compound  space group  method  volume per atom [Å3/atom]
BaLa2GeSe2  P-3m1  HSE06 hybrid DFT  32.0
ScZr2  #194  r2SCAN meta-GGA  23.9
pyrochlore In2O7Pt2  -  HSE06 hybrid DFT  11.2
HfRu2Zr  #225  r2SCAN meta-GGA  17.1
As2CaGaO2YZn  #160  r2SCAN+rVV10  18.2
Al4As5Ga  #160  HSE06 hybrid DFT  22.9
CuF7Ga2  #15  r2SCAN+D4  12.3
CuYZn4  #187  DFT (PBEsol)  15.7